Within r2SCAN+rVV10, the cubic beryllium selenide (110)/monoclinic PbTi3O7 (001) interface, coincidence cell 4 is found to have a work of separation of 1.07 J/m², a shortest distance across of 1.53 Å and an interface dipole of 1.93 eV. the junction between Cd0.6875Mg0.3125S0.5625Se0.4375 and MgS0.5Se0.3125Te0.1875 on InP(001) was studied in HSE06+SOC, where its electron barrier from the first layer into the second equals 0.954 eV, its hole barrier from the first layer into the second equals -0.0995 eV, its calculated first layer's gap equals 2.28 eV and its calculated second layer's gap equals 3.14 eV. Within a dielectric-dependent hybrid+SOC, the junction between β-Al0.25In0.25Ga1.5O3 and β-(Al0.25Ga0.75)2O3 on β-In0.25Ga1.75O3(010) is found to have an electron barrier from the first layer into the second of 0.418 eV, a calculated first layer's gap of 4.90 eV and a calculated second layer's gap of 5.24 eV. Within a dielectric-dependent hybrid+SOC, SrSn0.25Ti0.75O3/Y0.5Bi0.5ScO3 on SrTiO3(001) (remark: this method failed a lab check: barrier for electrons) is found to have an electron barrier from the first layer into the second of 1.43 eV.